When the (111) intrinsic stacking fault in Ag (metallic silver) (Fm-3m) (short-period supercell) is calculated with RPBE on r2SCAN geometries (remark: the same calculation in r2SCAN missed its lab check on alloys), the planar fault energy is 10.4 mJ/m². We ran HSE06 on r2SCAN geometries on the antiphase boundary on (110) in GaSb (F-43m) (with 10×10²⁰ free holes per cm³) (remark: not checked against measurements; the cell has little or no gap) and found that its planar fault energy is 181 mJ/m². When the (110) antiphase boundary in InP (indium monophosphide) (F-43m) (with an in-plane translation away from the ideal structure) is calculated with r²SCAN (remark: not checked against measurements), the planar fault energy is 474 mJ/m². We ran r²SCAN on the I1-type BSF on (0001) in CdSe (cadmium(II) selenide) (P6₃mc) (remark: not checked against measurements) and found that its planar fault energy is 0.6 mJ/m² and its unrelaxed fault energy is 0.6 mJ/m².